| crystal | system | theory | remark | result |
|---|---|---|---|---|
| V_O–H complex near the a-HfO$_{2}$/a-Al$_{2}$O$_{3}$ interface | 0.1 Å deep in a-Al$_{2}$O$_{3}$, measured from interface 1 | TASK | one site in one model; a metastable level in HSE06; the passivant doesn't stay bonded at the defect; a nearby site is lower; a lower state of another sort isn't counted; includes a wider rearrangement of the stack; the same calculation in HSE06 missed its lab check | (+2/+1) charge transition level above the VBM of amorphous HfO$_{2}$ 1.20 eV |
| V_O–Cl complex near the a-HfO$_{2}$/a-SiO$_{2}$ interface | 2.7 Å deep in a-HfO$_{2}$, measured from interface 1 | HSE06 | one site in one model; a metastable level; the glass itself may hold the carrier; this method missed its lab check | (+2/+1) charge transition level above the VBM of amorphous HfO$_{2}$ 0.53 eV; (-1/-2) charge transition level above the VBM of amorphous HfO$_{2}$ 5.08 eV; (-2/-3) charge transition level above the VBM of amorphous HfO$_{2}$ 5.04 eV |